Simulation summary

r²SCAN predicts that zirconium dioxide (ZrO2) (Pca2_1, No. 29) (polar orthorhombic, shortest axis b and longest a, tensile loading along [100] with the other five stress components relaxed) has a shortest Zr–O bond length at peak stress among bonds present in the unstrained crystal of 2.03 angstrom, a maximum Zr–O bond length at peak stress (bonds as defined in the unstrained crystal) of 2.48 angstrom, a d_min(O–O) at peak stress (neighbor pairs of the unstrained lattice) of 2.58 angstrom and a longest O–O bond length at peak stress (bonds as defined in the unstrained crystal) of 2.58 angstrom.